amorphous Si-C-N (17 at.% C and 15 at.% N, balance Si, density 2.646 g/cm³) was studied in r2SCAN meta-GGA (remark: a learned potential made the glass), where its static relative permittivity εr equals 14.5.

Within r2SCAN meta-GGA, amorphous Sn0.57Zn0.35In0.08Ox (remark: a learned potential made the glass) is found to have a static relative permittivity εr of 14.9.

Within r2SCAN meta-GGA, amorphous silicon calcium oxynitride (Ca/(Si+Ca) = 0.05, N/(N+O) = 0.25) (remark: a learned potential made the glass) is found to have a static relative permittivity εr of 5.38.

Within r2SCAN meta-GGA, amorphous In45Ge30Sn25 oxide (remark: a learned potential made the glass) is found to have a static relative permittivity εr of 13.3.

amorphous Ti0.51Nb0.32Si0.17O2.16 was studied in r2SCAN meta-GGA (remark: a learned potential made the glass), where its static relative permittivity εr equals 20.1.

amorphous Al0.47Hf0.39Si0.14O1.77 was studied in r2SCAN meta-GGA (remark: a learned potential made the glass), where its static relative permittivity εr equals 12.6.

Within r2SCAN meta-GGA, amorphous Si0.61Mg0.39O1.61 (remark: a learned potential made the glass) is found to have a static relative permittivity εr of 5.85.

amorphous Mg0.38Al0.31Si0.31O1.47 was studied in r2SCAN meta-GGA (remark: a learned potential made the glass), where its static relative permittivity εr equals 7.87.

Within r2SCAN meta-GGA, amorphous silicon aluminum boron oxynitride (Al/(Si+Al+B) = 0.3, B/(Si+Al+B) = 0.05, N/(N+O) = 0.44) (remark: a learned potential made the glass) is found to have a static relative permittivity εr of 6.96.

amorphous Ge77Ga23 oxide was studied in r2SCAN meta-GGA (remark: a learned potential made the glass), where its static relative permittivity εr equals 6.86.

amorphous Sn0.51Ga0.27Si0.12Zn0.1O1.77 was studied in r2SCAN meta-GGA (remark: a learned potential made the glass), where its static relative permittivity εr equals 12.1.

Within r2SCAN meta-GGA, amorphous Se0.78Ge0.22 (remark: a learned potential made the glass) is found to have a static relative permittivity εr of 7.60.

amorphous In0.44Ga0.28Sn0.15Si0.13O1.64 was studied in r2SCAN meta-GGA (remark: a learned potential made the glass), where its static relative permittivity εr equals 12.3.

amorphous Hf0.59Y0.35Si0.06O1.82 was studied in r2SCAN meta-GGA (remark: a learned potential made the glass), where its static relative permittivity εr equals 19.9.

amorphous Al67Y33 oxide was studied in r2SCAN meta-GGA (remark: a learned potential made the glass), where its static relative permittivity εr equals 12.1.

Within r2SCAN meta-GGA, amorphous Si-N-C (39 at.% N and 15 at.% C, balance Si, density 2.568 g/cm³) (remark: a learned potential made the glass) is found to have a static relative permittivity εr of 9.07.

Within r2SCAN meta-GGA, amorphous Hf64Ta26Zr10 oxide (remark: a learned potential made the glass) is found to have a static relative permittivity εr of 21.0.

amorphous Ge-doped In2O3 (5 cation % Ge) was studied in r2SCAN meta-GGA (remark: a learned potential made the glass), where its static relative permittivity εr equals 15.6.

Within r2SCAN meta-GGA, amorphous Se0.71Sb0.22Ge0.07 (remark: a learned potential made the glass) is found to have a static relative permittivity εr of 16.9.

Within r2SCAN meta-GGA, amorphous Hf0.72Mg0.13Si0.09Al0.06O1.84 (remark: a learned potential made the glass) is found to have a static relative permittivity εr of 15.4.

Within r2SCAN meta-GGA, amorphous Ga0.39In0.39Zn0.22Ox (remark: a learned potential made the glass) is found to have a static relative permittivity εr of 13.0.

amorphous yttrium zirconium magnesium oxynitride (Zr/(Y+Zr+Mg) = 0.11, Mg/(Y+Zr+Mg) = 0.07, N/(N+O) = 0.28) was studied in r2SCAN meta-GGA (remark: a learned potential made the glass), where its static relative permittivity εr equals 22.4.

amorphous In0.9Mg0.1O1.45 was studied in r2SCAN meta-GGA (remark: a learned potential made the glass), where its static relative permittivity εr equals 15.2.

Within r2SCAN meta-GGA, amorphous Sn71Zn18Ga11 oxide (remark: a learned potential made the glass) is found to have a static relative permittivity εr of 14.2.